crystal & system & method & closest Cr-Ru separation at the solute atom [angstrom] & Cr solute charge from Bader analysis [e] & Hirshfeld spin moment of the Cr solute [μ_B] & site volume of the Cr solute from Voronoi tessellation [Å3] \\
\hline
Cr impurity at the (21-31) twin boundary of hcp Ru & preferred segregation site, areal solute density 1/0.93 nm⁻² & r²SCAN & 2.26 & 0.80 & 1.35 & 13.2 \\